| compound | case | functional | remark | lower limit of log₁₀[r_uptake(bare Si)/r_uptake(SiOCH)] at 600 °C | upper limit on the base-10 logarithm of the ratio of precursor uptake rates on bare silicon versus SiOCH at 600 °C |
|---|---|---|---|---|---|
| bare Si(100), with buckled dimers (p(2×2)) versus methylated amorphous SiO2 (a model of SiOCH), with 2.8 Si-CH3 and 1.4 OH per nm² | initial uptake of SiH4 with no inhibitor, precursor at 10 Pa | transition-state theory on rev-vdW-DF2//r²SCAN+rVV10 (no better than guessing on published processes) | this method missed its lab check on sticking probabilities; first steps on ideal surfaces, not a film's selectivity; one patch of a glass that a learned potential made; the limits are for a further step that takes 1 s or no time; the slab may have a lower form; this approach missed its lab check on selectivity | 6.1 | 7.6 |